Calculated properties

With HSE, we obtain for an interstitial Ca atom in c-Si (q = +1, S = 1/2, approximately C_3v symmetry) (remark: probably depends on the cell's size) a net unpaired spin on all calcium atoms combined of 0.07 electrons and a net unpaired spin on all silicon atoms combined of 0.93 electrons.

Calculations on an O vacancy holding one H in amorphous In-Zn oxide (In:Zn = 1:1) (charge -1, with H bonded to Zn at 1.67 Å, In at 1.91 Å, and 2.51 Å from the nearest O) with r²SCAN (remark: a learned potential made the glass; this method's wavenumbers just missed their lab check) yield a harmonic ν_max of H of 1384 cm⁻¹ and a QB(H) of -0.41 e.

With CCSD(T)//ωB97X-D3(BJ), we obtain for dissociative electron attachment to gas-phase VO(OH) producing VO⁻ and OH (remark: not checked against measurements; some of this molecule's thresholds have a large triples correction; spin-contaminated) a reaction threshold energy from thermochemistry at 0 K of 3.35 eV.

Calculations on layered hexagonal AlN co-doped with 25 cat% Mg and 25 cat% Hf, held flat (zero pressure, one Al24Mg12Hf12N48 SQS) with r2SCAN+rVV10 (remark: the same calculation in HSE06 missed its lab check) yield a computed energy band gap (counting any defect levels) of 1.6 eV.

Calculations on a Ga atom (bonded to 4 O; 2.41 Å from the defect) at interstitial H (charge -1; as a hydroxyl; nearest metals Ga at 2.3 Å, In at 2.4 Å, Ga at 2.4 Å, Ga at 2.6 Å and In at 3.0 Å) in amorphous InGaZnO4 with r²SCAN (remark: such values missed their lab check; a learned potential made the glass; metals trap two of the electrons, and in HSE06 such forms are almost never as stable as charge +1; includes a lasting rearrangement of the glass) yield a ⁷¹Ga C_Q of 18.7 MHz and an EFG asymmetry parameter η of 0.52.

With GGA-PBEsol, we obtain for the W solute atom at the (110) surface of cubic Mo (space group Im-3m) (W embedded in the topmost layer at the base of the step, replacing one Mo, W–W spacing 8.1 Å along the step, steps running along [1-11] between 11.5 Å terraces on non-reconstructed vicinal (5 4 -1)) (remark: converged only to about 0.04 eV) a work-function shift Δφ with respect to the clean surface of 0.00 eV.

With ωB97X-D3(BJ), we obtain for the SiH(CH3)3 + HCl → SiCl(CH3)3 + H2 TS (protolysis, gas phase) (reaction path with 2S+1 = 1) an imaginary frequency magnitude of 642 cm⁻¹, a d(Si–H) of the additional bond between the reactants of 1.85 Å, a Mayer bond order (MBO) of the additional Si–H bond linking the reactants of 0.20 and a sum of Hirshfeld charges on the atoms of the first reactant of 0.28 e.

With RPBE, we obtain for cobalt at the commensurate interface between Cu(111) and the Ta-terminated (0001) surface of trigonal Ta2N (1 solute per 0.72 nm², 13:9 surface unit cell match, twist angle 13.9°, Ta2N strain -1.2% and -1.2%) (remark: the same calculation in r2SCAN missed its lab check; an idealized interface, with no sites tried inside the Ta2N; the conductor would break within itself first) a Rice-Wang strengthening energy per solute atom (positive = strengthening, negative = embrittling), solute remaining on the Ta2N surface of -0.08 eV.

With PBE0-D3(BJ)//ωB97X-D3(BJ), we obtain for the homogeneous gas reaction in which Rh(CH2CHCH2)3 and SiH2Cl2 swap ligands to yield Rh(CH2CHCH2)2Cl and SiH2ClCH2CHCH2 (remark: not checked against measurements; part of the path wasn't followed, so the barrier may be higher) an enthalpy of activation at 298 K (singlet pathway, from separated reactants) of 67.0 kJ mol⁻¹.

Calculations on Br substituting for one Si atom in the outermost atomic layer of Si-terminated NbSi2(10-12) (Br does not stay on-site when relaxed) with BEEF-vdW on rescaled rev-vdW-DF2 geometries (remark: the same calculation in rev-vdW-DF2 missed its lab check on pure metals) yield an energy to replace one silicon atom with bromine, referred to gaseous HBr less half a molecule of H2 and to solid silicon of -1.06 eV and a segregation energy relative to the equivalent site 4.1 Å below the surface (negative if this site is favored) of -4.24 eV.

Calculations on a bilayer of α-In2Se3 (fourfold side down) on α-In2Se3 (fourfold side up) midway between AcBbA BcCaB and AcBbA CaAbC stacking (4 GPa out-of-plane compression, bottom-to-top site notation, anions capitalized) with rev-vdW-DF2 (remark: not checked against measurements; a layer's own planes slip at some shifts, so it may keep its form only by symmetry; sensitive to the choice of valence shells) yield an energy (enthalpy) relative to AcBbA BcCaB stacking of 66.78 meV per unit cell and a vertical distance between the nearest atomic planes of adjacent layers of 2.692 Å.

Calculations on the Sr + Rh system (two neutral atoms in free space) (lowest state found, impact parameter b = 0, vs. Ecm) with scalar-relativistic CCSD(T) (remark: not checked against measurements) yield a distance of closest approach r0 at E = 10 eV of 1.560 Å, a distance of closest approach r0 at E = 30 eV of 1.369 Å, a distance of closest approach r0 at E = 100 eV of 1.128 Å, a distance of closest approach r0 at E = 300 eV of 0.907 Å, a distance of closest approach r0 at E = 1000 eV of 0.666 Å and a distance of closest approach r0 at E = 3000 eV of 0.4721 Å.

Calculations on an ordered monolayer of the thiol C6H6S (R-SH → RS* + ½ H2, R = phenyl) on clean Cu(100) with rev-vdW-DF2 (remark: this kind of calculation missed its lab check; without the metal adatoms that real thiolates bind) yield an optimal packing density among 3.94, 4.51 and 5.26 (lowest energy per molecule) of 3.94 molecules/nm².

Calculations on the RuCp2–O3–H2 thermal Ru ALD process on Ru(10-15) (doses: 10 Pa for 2 s then 100 Pa for 10 s then 100 Pa for 10 s, with 5 s purges) with a mean-field microkinetic model on r2SCAN+rVV10//rev-vdW-DF2 (worse than guessing on published processes) (remark: this model missed its lab check; every site acts as a step edge in the model; the precursor already loosens a ligand as it lands; the model has no sink for the precursor's carbon, so any that stays limits growth; no growth of Ru; that may be false, as this functional puts deposition too far uphill) yield a net Ru deposition per ALD cycle at 100 °C of 0.00 atoms/nm².

Calculations on an isolated pair of neutral La and W atoms (lowest electronic state found, relative to the separate atoms) with scalar-relativistic MP2 (remark: not checked against measurements; less sure, as one determinant describes the pair poorly) yield an interaction energy at a separation of 0.9 Å of 493.8 eV and an interaction energy at a separation of 1 Å of 307.5 eV.

Calculations on the reaction CH3N(CH)CCH2* → CH3N(CH)CCH* + H* on Al/Co-terminated CoAl(110) with harmonic transition-state theory on rev-vdW-DF2 (remark: this method missed its lab check on barriers) yield a log10 of the rate constant of the forward reaction in s⁻¹ at 200 °C of 10.9, a log10 of the rate constant of the forward reaction in s⁻¹ at 300 °C of 11.3, a log10 of the rate constant of the forward reaction in s⁻¹ at 400 °C of 11.6 and a log10 of the reverse reaction rate per site in s⁻¹ at unit coverages and 300 °C of 4.2.

With r2SCAN+rVV10, we obtain for AlN (wurtzite), Ca content 8.33% and Si content 8.33% of cation sites (zero pressure, one Al40Ca4Si4N48 SQS, single-domain state) (remark: not checked against measurements) a stiffness coefficient C11 of 355 GPa, a stiffness coefficient C12 of 132 GPa, a stiffness coefficient C13 of 111 GPa, a stiffness coefficient C33 of 333 GPa and a stiffness coefficient C44 of 104 GPa.

Calculations on the band of the antisymmetric C-F stretch of CF bonded to C and two F (mixed with the skeletal bend at C bonded to C and three F; the higher in wavenumber of 2 such; one mode per cell) at the reacting site after the step OH* + CF3COOH → O2CCF3* + H2O on (-111) facet of monoclinic HfO2 hydroxylated to 2.3 terminal and 2.3 bridging OH sites per nm² (in-plane cell area of 1.3 nm²) with rev-vdW-DF2 (remark: the product may have lower forms) yield a mean bond length ⟨r⟩ of the stretching bonds of 1.342 Å.

With rev-vdW-DF2//r2SCAN+rVV10, we obtain for the reaction H(g) → H(surface) on initially bare Al(110), after adsorbing 4.4 H per nm² (0.90 nm² cell) (remark: r2SCAN+rVV10 missed its lab check; a rebuilt layer, which a real surface needn't reach) a mean energy of reaction for building up this coverage from zero of -2.40 eV.

With RPBE//r2SCAN+rVV10, we obtain for the etch step (*O)3SiF + HF(g) + H2O(g) → (*O)2SiF2 + *OH + H2O(g) (HF breaking the Si-O back bond, with H2O as the proton's relay) on α-quartz SiO2(10-10) with 7.6 vicinal silanols per nm² (surface area of 1.31 nm² per cell) (remark: r2SCAN+rVV10 missed its lab check on barriers; a higher saddle may lie on the way; a lower path may exist; the reference surface relaxed to a lower form) a forward activation barrier starting from the adsorbed reactant of 2.45 eV, a transition-state energy relative to the separated reactants of 1.65 eV and an ETS − E_products(ads) of 0.97 eV.

With HISS, we obtain for missing N atom near the interface of an Al2O3 film on Al0.25Ga0.75N(0001) (1.5 Å into the Al0.25Ga0.75N from interface 1, the Ga face, (0001), of Al0.25Ga0.75N against Al2O3, at a site bonded to 1 Al + 3 Ga, Fermi level at the VBM of Al0.25Ga0.75N, against N2 molecules) (remark: one site in one model; the defect moves or rebonds away from this site; not checked against measurements) an E^f (q = +1) of 0.15 eV.

Calculations on one Hf atom on defect-free freestanding single-layer 1H-TaS2 with rev-vdW-DF2 (remark: not checked against measurements) yield an Eb for penetration through the sheet, from the landing site of 3.54 eV.

With PBEsol (partly with r2SCAN force constants) + T-matrix and Boltzmann transport, we obtain for Co on Al's site in alpha-Al2O3 (space group R-3c) (neutral, 1e20 defects/cm³) (remark: the same calculation in r2SCAN missed its lab check) an average inverse relaxation time for phonon-defect scattering at 2 THz (force-constant change ΔK only) of 0.065 ns⁻¹, an average inverse relaxation time for phonon-defect scattering at 3 THz (force-constant change ΔK only) of 0.35 ns⁻¹, an average inverse relaxation time for phonon-defect scattering at 4 THz (force-constant change ΔK only) of 1.2 ns⁻¹, an average inverse relaxation time for phonon-defect scattering at 6 THz (force-constant change ΔK only) of 6.8 ns⁻¹, an average inverse relaxation time for phonon-defect scattering at 8 THz (force-constant change ΔK only) of 18 ns⁻¹ and an average inverse relaxation time for phonon-defect scattering at 12 THz (force-constant change ΔK only) of 44 ns⁻¹.

Calculations on perovskite SrTiO3 with 1 Ti replaced by Hf in a supercell of 4 formula units (epitaxial (001) film, 0% misfit strain, single-domain P1 phase, pseudocubic frame with a ≤ b, at 0 K and constant strain) with r2SCAN+rVV10 with PBEsol's Born charges and ε∞ (remark: this method missed its lab check; for one orientation of the dopants; the cell is polar, so this may be a frozen ferroelectric's response; omits the quantum motion that keeps real SrTiO3 non-polar) yield an out-of-plane differential permittivity averaged over fields from −1 to +1 MV/cm of 57.2, an induced polarization along the film normal at E = 1 MV/cm (stiffer bias polarity) of 4.12 μC/cm² and a capacitive energy density at 1 MV/cm (E ⊥ film plane, stiffer bias direction) of 2.07 J/cm³.

With r2SCAN-D4/SMD//B3LYP-D4, we obtain for Si–Si bond rupture in aqueous medium with HF as the etching species (silicon represented by the cluster Si(SiH3)F2–SiH3) (plus 6 explicit H2O, etchant conc. 1 M, proceeding associatively) (remark: this method missed its lab check; the change with temperature is unreliable; B3LYP-D4 and ωB97M-V disagree, so the saddle may be misplaced) a log10 of the reaction rate per bond in 1/s from the Eyring equation at 80 °C with 1 M etchant of 0.2.

Calculations on the gas-phase oxidative addition CoCp(CO) + CH4 → CoH(CH3)Cp(CO) with r2SCAN-D4 on a saddle from the learned potential OrbMol-v2 (remark: not checked against measurements; DFT didn't confirm this saddle) yield a transition-state electronic energy relative to the separated reactants (triplet path) of 162.0 kJ/mol.

Calculations on the removal of one oxygen atom from an isolated InO(OH) molecule to leave In(OH) with ωB97M-V//ωB97X-D3(BJ) (remark: not checked against measurements) yield a BDE at 0 K of 2.23 eV.

Calculations on thermally activated (plasma-free) ALD of CoSi2 on CoSi2(111) with Si termination, half-cycles in the order CoCl2, SiH3N(CH3)2 (doses: 10 Pa for 2 s then 100 Pa for 10 s, with 5 s purges) with a mean-field microkinetic model on rev-vdW-DF2 (worse than guessing on published processes) (remark: this model missed its lab check; growth from the precursor alone may be false; some by-products' volatility is assumed; saturation is unsure, as dense layers rebuild the surface; rests on which adsorbates are assumed to crowd each other; the precursor would condense; the film may be impure; a dose's limit may be the assumed depth at some temperatures; near this end, growth may be false, as a reactant would probably just condense; near this end, the cycles swing, perhaps falsely, and their mean is taken) yield a minimum temperature of the ALD window, scanned from 50 to 400 °C of 200 °C.

With HISS, we obtain for oxygen vacancy (V_O) in the vicinity of the Al2O3/Ge(001) interface (Al2O3/Ge(001) interface 1 (upper Ge face), 1.4 Å into the a-Al2O3, site coordinated by 1 Al and 1 Ge) (remark: one site in one model; shallow levels aren't counted; includes a wider rearrangement of the stack; a lower structure may be missing) a q(EF = E_VBM), Ge of 2 e and a thermodynamically stable charge state for EF at the Ge CBM of 0.00 e.

Calculations on the reaction cyclo[C(CHCH3)CHCHCHCH]* → cyclo[C(CHCH2)CHCHCHCH]* + H* on Ir(111) with harmonic transition-state theory on RPBE//rev-vdW-DF2 yield a log10 of the rate constant of the forward reaction in s⁻¹ at 200 °C of 4.6, a log10 of the rate constant of the forward reaction in s⁻¹ at 300 °C of 6.1, a log10 of the rate constant of the forward reaction in s⁻¹ at 400 °C of 7.1, a log10 of the reverse reaction rate per site in s⁻¹ at unit coverages and 300 °C of 6.2 and a log10 of the reaction probability per gas-surface collision at 300 °C of -0.1.

Calculations on wurtzite AlN doped with 25% La on the cation sites (zero pressure, one Al36La12N48 SQS) with r2SCAN+rVV10 yield an effective coordination of Al atoms of 3.9, an average bond length of Al of 1.923 Å, an effective coordination of La atoms of 4.1, an average bond length of La of 2.367 Å, an effective coordination of N atoms of 3.2 and an average bond length of N of 1.938 Å.

Calculations on the gas-phase reaction AlMe3 + HF → AlMe2F + CH4 with r2SCAN-D4//PBE0-D3(BJ) (remark: not checked against measurements; the reactants first form a complex; the barrier from the reactants' complex may be much higher) yield an enthalpy of activation at 298 K (one step, relative to separated reactants) of -40.9 kJ mol⁻¹.